| formula | space group | case | theory | remark | result |
|---|---|---|---|---|---|
| Ti2AlN | P63/mmc | Co on N's site | RPBE on r2SCAN geometries | not checked against measurements | E_sol(Co) vs. bulk Co and N₂ 6.25 eV |
| amorphous phase of Al₂SiO₅ | - | one H2 molecule, lowest-energy site in one cell, centered 2.68 Å from the nearest atom of the pristine glass, shortest contact H–O 2.50 Å | r2SCAN+rVV10 | not checked against measurements; a learned potential made the glass | dissolution energy (referenced to the free gas, negative if favorable) -0.13 eV; zero-point energy correction to the solution energy 0.10 eV |
| extra molybdenum atom in CH₂-bridged organosilicate glass (SiCOH) with a CH₂ bridge fraction of 0.25 | - | net charge 0, mean of per-cell minimum-energy sites | PBEsol on r2SCAN geometries | not checked against measurements; the glass is a bond-switching model; this method may prefer other sites | dissolution energy relative to bulk Mo 5.34 eV; incorporation energy relative to an isolated Mo atom -1.78 eV |
| densified amorphous SiO2 | - | one CO2 molecule, at one cell's lowest site, centred 2.01 Å from the nearest atom of the undisturbed glass, closest contact C to O 2.47 Å | PBE0-D3(BJ) on r2SCAN+rVV10 geometries | not checked against measurements; the glass is a bond-switching model | dissolution energy (referenced to the free gas, negative if favorable) 0.42 eV |
| amorphous phase of Sc₂O₃ | - | one H2O molecule, lowest-energy site in one cell, centered 1.94 Å from the nearest atom of the pristine glass, shortest contact H–O 1.26 Å | r2SCAN on r2SCAN+rVV10 geometries | not checked against measurements; a learned potential made the glass; bonds of the glass change; for the intact gas, which may also react with the glass | dissolution energy (referenced to the free gas, negative if favorable) 0.74 eV |
| TaC (tantalum(IV) carbide) | #225 | one N atom captured by the Ta monovacancy, N adjacent to 5 Ta, host C shifted off the regular sites, incl. vacancy formation, μ_N from N₂(g), μ_Ta from pure Ta | RPBE on rescaled r2SCAN geometries | not checked against measurements | solution energy without ZPE correction 4.75 eV; ZPE-corrected solution energy (ZPE from r2SCAN) 4.76 eV |
| amorphous SiO_x (x = 1.5) in a supercell of composition Si₄₄O₆₆ | - | one H2 molecule, lowest-energy site in one cell, centered 3.02 Å from the nearest atom of the pristine glass, shortest contact H–O 2.67 Å | r2SCAN+rVV10 | not checked against measurements; the glass is a bond-switching model | dissolution energy (referenced to the free gas, negative if favorable) -0.15 eV; zero-point energy correction to the solution energy 0.06 eV |
| CuAl₂ (copper dialuminide) | #140 | one S atom captured by the Al monovacancy, S coordinated by 4 Al and 2 Cu, vacancy formation energy included, S from H₂S releasing H₂, removed Al referenced to elemental Al | PBEsol on rescaled r2SCAN geometries | not checked against measurements | solution energy without ZPE correction 0.64 eV; ZPE-corrected solution energy (ZPE from r2SCAN) 0.55 eV |
| amorphous phase of Si₂N₂O | - | one He atom, lowest-energy site in one cell, centered 2.76 Å from the nearest atom of the pristine glass, shortest contact He–N 2.78 Å | PBE0-D3(BJ) on r2SCAN+rVV10 geometries | not checked against measurements; a learned potential made the glass | dissolution energy (referenced to the free gas, negative if favorable) 0.00 eV |
| Ni_i in amorphous SiO₂ | - | charge +2, Fermi level at the gap centre, ⟨lowest-energy site⟩ averaged over the simulation cells | DD-PBE0 on r2SCAN geometries | not checked against measurements; a learned potential made the glass | incorporation energy relative to an isolated Ni atom -1.43 eV |
| interstitial Ru in a-C:H (36 at.% H) | - | charge -1, Fermi level at the gap centre, ⟨lowest-energy site⟩ averaged over the simulation cells | PBEsol on r2SCAN geometries | not checked against measurements; the glass is a bond-switching model; the glass settled further in some cells | dissolution energy relative to bulk Ru 3.46 eV; incorporation energy relative to an isolated Ru atom -4.30 eV |
| bridged organosilica glass (SiCOH) with 25% CH₂ and 75% O bridges (simulated as Si₃₂C₁₆O₄₈H₃₂) | - | one N2 molecule, lowest-energy site in one cell, centered 2.8 Å from the nearest atom of the pristine glass, shortest contact N–H 2.88 Å | PBE0-D3(BJ) on r2SCAN+rVV10 geometries | not checked against measurements; the glass is a bond-switching model | dissolution energy (referenced to the free gas, negative if favorable) -0.25 eV |
| amorphous hydrogenated silicon carbonitride (a-SiCN:H) containing 21 at.% hydrogen (Si₄₆N₃₂C₂₆H₂₈ model) | - | one NO molecule, lowest-energy site in one cell, centered 2.15 Å from the nearest atom of the pristine glass, shortest contact N–H 2.45 Å | r2SCAN on r2SCAN+rVV10 geometries | not checked against measurements; the glass is a bond-switching model; bonds of the glass change; the search can miss sites where the gas takes an electron or reacts; for the intact gas, which may also react with the glass | dissolution energy (referenced to the free gas, negative if favorable) -0.11 eV |
| an extra Ru atom in amorphous W2C | - | relaxed from the largest voids, mean over sites | RPBE on r2SCAN geometries | not checked against measurements; a learned potential made the glass; the glass settled further at some sites | dissolution energy relative to bulk Ru 0.56 eV |
| MoSi2 | I4/mmm | Ge on Si's site, rich limits set by the pure elements or spontaneous vacancies, ignoring other compounds | PBEsol on r2SCAN geometries | not checked against measurements; may not be converged with the cell's size | solution energy of Ge under Mo-rich conditions, relative to bulk Ge -0.23 eV; solution energy of Ge under Si-rich conditions, relative to bulk Ge 0.67 eV |
| extra cobalt atom in a borosilicate glass with four B to 15 Si atoms | - | charge -1, Fermi level at the gap centre, ⟨lowest-energy site⟩ averaged over the simulation cells | r2SCAN+rVV10 on r2SCAN geometries | not checked against measurements; the glass is a bond-switching model | dissolution energy relative to bulk Co 5.01 eV; incorporation energy relative to an isolated Co atom 0.12 eV |
| Mo₂C (molybdenum hemicarbide) | #60 | Ni substituting for Mo, chemical-potential range limited by precipitation of the pure elements or by vacancies forming spontaneously, without other compounds as competing phases | RPBE on r2SCAN geometries | not checked against measurements | solution energy of Ni under Mo-rich conditions, relative to bulk Ni 1.09 eV; solution energy of Ni under C-rich conditions, relative to bulk Ni 0.81 eV |
| Si₄₄N₆₂H₂₆ model of a-SiN:H with 20% hydrogen content | - | one NH3 molecule, lowest-energy site in one cell, centered 0.93 Å from the nearest atom of the pristine glass, shortest contact N–H 1.89 Å | r2SCAN on r2SCAN+rVV10 geometries | not checked against measurements; the glass is a bond-switching model; for the intact gas, which may also react with the glass; counted from a lower form of the glass | dissolution energy (referenced to the free gas, negative if favorable) -0.33 eV |
| Sc_i in amorphous Si₃N₄ | - | net charge 0, mean of per-cell minimum-energy sites | r2SCAN+rVV10 on r2SCAN geometries | not checked against measurements; a learned potential made the glass; the guest binds to a flaw of the glass in some cells; charge or spin leaves the guest in some cells; the glass settled further in some cells | dissolution energy relative to bulk Sc -1.58 eV; incorporation energy relative to an isolated Sc atom -5.78 eV |
| TiAl3 | I4/mmm | interstitial Cl, most stable site, Cl next to 3 Al and 2 Ti, host Al displaced off the lattice sites, Cl taken from HCl with release of H2 | RPBE on rescaled r2SCAN geometries | not checked against measurements | solution energy without ZPE correction 4.70 eV; ZPE-corrected solution energy (ZPE from r2SCAN) 4.71 eV |
| TaN | P-6m2 | He trapped at a vacancy of Ta, He next to 6 N and 8 Ta, including the vacancy's formation, He taken from He gas, removed Ta referred to the pure element | RPBE on rescaled r2SCAN geometries | not checked against measurements | solution energy without ZPE correction 4.28 eV; ZPE-corrected solution energy (ZPE from r2SCAN) 4.38 eV |
| TaSi₂ (tantalum disilicide) | #180 | Au substituting for Ta, chemical-potential range limited by precipitation of the pure elements or by vacancies forming spontaneously, without other compounds as competing phases | RPBE on r2SCAN geometries | not checked against measurements | solution energy of Au under Ta-rich conditions, relative to bulk Au 3.62 eV; solution energy of Au under Si-rich conditions, relative to bulk Au 2.29 eV |
| interstitial Ru in OH-containing a-SiO₂ at one OH group per six Si | - | charge +1, Fermi level at the gap centre, ⟨lowest-energy site⟩ averaged over the simulation cells | r2SCAN+rVV10 on r2SCAN geometries | not checked against measurements; the glass is a bond-switching model | dissolution energy relative to bulk Ru 4.03 eV; incorporation energy relative to an isolated Ru atom -2.64 eV |
| Y_i in amorphous Ti₄₂C₁₇N₄₁ | - | optimized from starting points in the largest free-volume pockets, avg. over sites | DFT-r2SCAN | not checked against measurements; a learned potential made the glass | dissolution energy relative to bulk Y -2.91 eV |